Calculated properties

a-Ga-Zn-O (cation ratio Ga:Zn = 1:2), O atom (bonded to 1 Ga and 3 Zn; 3.90 Å from the defect) at interstitial H (charge +1; as a hydroxyl; nearest metals Zn at 2.3 Å, Zn at 2.4 Å, Ga at 2.6 Å, Zn at 2.7 Å and Zn at 3.1 Å) by r2SCAN (remark: not checked against measurements; a learned potential made the glass; includes a lasting rearrangement of the glass; without the cell's charged background, about 0.2 eV higher per unit of positive charge; with the core hole its sign may differ) => initial-state oxygen 1s core-electron binding energy minus its mean value in the film without defects 0.25 eV, O 1s binding energy shift without final-state effects, relative to the same atom in the absence of the defect -0.03 eV
diamond:Sn (Fd-3m host, 3.12% Sn occupancy of the C sites, 5.5×10²¹ dopants per cm³), neutral dopants on a regular lattice, r2SCAN cell of the dopant-free crystal, SOC off by r2SCAN (remark: not checked against measurements) => doping-induced shift of the lowest sublevel of the split valence band edge -1.493 eV, spectral weight (SW) of the lowest of the levels split from the top of the valence band 29 %, change in energy with doping of the next-to-lowest level arising from valence band edge splitting 0.778 eV, spectral weight of the second-lowest VBM-derived level 62 %